## Ti$_2$VMoN$_2$(1 0 0) surface (Imm2), 6.0 Å film
PBEsol results
surface energy σ: 2.1 J m-2

## anti-CdI2-type silver oxide(11$\bar{2}$0) surface, 4.6 Å film
MACE-MPA-0 (machine-learned potential) results
surface energy σ: 0.8 J m-2

## magnesium silicon nitride (MgSiN$_2$) (P3m1), (11$\bar{2}$0) face, 9.3 Å film
PET-OMat-S+D3(BJ) (machine-learned potential) results
surface energy σ: 1.3 J m-2

## CdSiNSb (P3m1), (11-20) surface, 3.9 Å film
r²SCAN results
surface energy σ: 0.4 J m-2